HSE06 on r2SCAN+rVV10 geometries gives a free-standing (101) film of 3 cation layers cut from tetragonal (P42/nmc) HfO2 (indexed on a 3.6 × 3.6 × 5.2 Å cell, with 4 H2O taken up on each face per 45 Å² cell) (remark: the same calculation in r2SCAN+rVV10 missed its lab check; the bare film is only metastable; it may have no barrier to the lower form; only metastable) an energy change from the bare film (per H2O taken up, negative if favorable) of -0.964 eV.